{"formula": "Ti3GaC2", "sg": "P63/mmc", "xc": "r²SCAN", "r2SCAN resistivity of a square wire of width 8 nm at 300 K, including any spin-orbit correction [μΩ·cm]": 25.4, "r2SCAN Drude scattering time τ of electrons at 300 K, including any SOC correction [fs]": 20.0, "ρ_ph(77 K) from Ziman's resistivity formula [μΩ·cm]": 2.39, "Drude plasma energy at the r2SCAN level, with any correction for the spin-orbit interaction [eV]": 3.58, "r2SCAN phonon-limited temperature coefficient of resistivity α at 300 K with any correction for spin-orbit coupling [% per K]": 0.414, "maximum-to-minimum directional resistivity ratio from r2SCAN with any spin-orbit coupling correction": 5.18}